DD-PBE0 on HSE06 geometries predicts that a complex of a nitrogen dopant on an oxygen site and an yttrium dopant on a germanium site in α-quartz GeO2 (charge 0, spin 1, about C1 symmetry, nucleus: Ge with 3 O at 1.74 Å and 1 N at 1.87 Å, 1.87 Å from the atom with the most spin) has a ⁷³Ge quadrupolar coupling constant of -13.6 MHz and a Voronoi atomic spin population ρ of 0.004 electrons.